Computed values

Crystal; Symmetry; System; Functional; Remark; Result
IrSbS1−xTex (x = 0.75); P213, cubic; random solid solution; DFT-HSE06; -; "calculated E_g^SOC 1.43 eV; calculated minimum vertical gap between the valence and conduction bands 1.82 eV; calculated band-gap bowing 0.38 eV; band gap bowing with SOC 0.30 eV"
CaxSr1−xNi4O8 (x = 0.6); R-3m, rhombohedral; random solid solution; r²SCAN+U; -; mean magnitude of m_s(Ni) inside atomic spheres 0.43 Bohr magnetons
pyrophyllite dehydroxylate (Al2Si4O11); -; (001) facet, 2 O termination above O; r²SCAN+rVV10; -; perpendicular relaxation of the outermost oxygen atoms away from the slab's central plane 0.01 angstrom
Bi14O16(SeO4)5; C2; -; r²SCAN with HSE06 band edges; -; p-type limit of E_F − E_V 1.81 eV
Sr2HfGeO6 (001); P4/mmm, tetragonal; SrO termination above GeO2, from the bulk band edges; DFT-HSE06; -; CBM depth below vacuum 0.75 eV
GeAs2Te4; R-3m, rhombohedral; -; DFT-HSE06; -; calculated monolayer bandgap E_g 0.78 eV
inverse spinel magnesium gallium oxide; P4122, tetragonal; substitutional N impurity at the O site, site 8d at 0.26 0.49 0.99; r²SCAN with HSE06 band edges; -; "ZPL position for hole capture by a center of charge -1 2.57 eV; relaxation energy for hole capture in charge state -1 1.06 eV; average phonon energy for hole capture in charge state -1 59 meV; Huang–Rhys factor (lower bound) for hole capture in the -1 charge state 17.8; classical energy barrier for hole capture by multiphonon emission at charge -1 0.54 eV; emission maximum assuming radiative hole capture by a center of charge -1 1.51 eV"
α-aluminum(III) oxide; -; complex of a substitutional F impurity at the O site and interstitial O; DFT-HSE06; "the host may rearrange around F_O–O_i(+2); the host may rearrange around O_i(+2)"; binding energy E_b (E_F at the VBM, isolated defects minus complex) 0.03 eV
β-gallium sesquioxide; C2/m, monoclinic; complex of a substitutional S impurity at the O site and a missing Ga atom; DFT-HSE06; S_O–v_Ga can rearrange into a lower defect; "metastable (2+/1+) charge transition level above the VBM 2.48 eV; metastable (2+/1+) charge transition level below the CBM 1.71 eV; metastable (1+/0) charge transition level above the VBM 1.76 eV; metastable donor ionization energy (1+/0) 2.43 eV; metastable (1-/2-) charge transition level above the VBM 3.13 eV; metastable (1-/2-) charge transition level below the CBM 1.06 eV"
Ba5SnTe6; C2/m, monoclinic; substitutional K impurity at the Ba site, site 2a at 0 0 0, in the growth that favours it most; r²SCAN+rVV10 with HSE06 band edges; further charges may be stable; formation energy at the VBM for charge state -1 0.99 eV
MgInGaTe4 (110); I-4, tetragonal; half a plane of MgGa termination above Te, from the bulk band edges; DFT-HSE06; -; CBM depth below vacuum 3.72 eV
ordered RbZnAs0.5P0.5; P-6m2, hexagonal; missing Rb atom, in the growth that favours it most; r²SCAN+rVV10 with HSE06 band edges; -; "formation energy at the VBM for charge state 0 1.11 eV; formation energy at the VBM for charge state -1 1.16 eV"
TlSbP2S6; P21, monoclinic; substitutional Br impurity at the S site, site 2a at 0.33 0.42 0.0; DFT-HSE06; -; "(1+/1-) charge transition level above the VBM 1.56 eV; (1+/1-) charge transition level below the CBM 1.08 eV"
CaAl2SiO6; Cc, monoclinic; missing O atom, site 4a at 0.37 0.22 0.08; r²SCAN with HSE06 band edges; further charges may be stable; "no. of unpaired electrons for defect charge +2 0.00; no. of unpaired electrons for defect charge +1 1; no. of unpaired electrons for defect charge 0 0.00"
Ca2Bi2Se5; P-3m1, trigonal; substitutional N impurity at the Se site, site 2d at 1/3 2/3 0.41, in the growth that favours it most; r²SCAN+rVV10 with HSE06 band edges; further charges may be stable; "formation energy at the VBM for charge state 0 3.60 eV; formation energy at the VBM for charge state -1 3.66 eV"
Cu3FeS4 (101); I-42m, tetragonal; Cu termination above S, Cu, S and Fe and, on the other side, S termination above Cu, S and Fe; DFT-r2SCAN; -; "mean E_surf 0.63 J/m2; half the trace of the mean surface stress tensor (tensile positive) 0.0 N/m"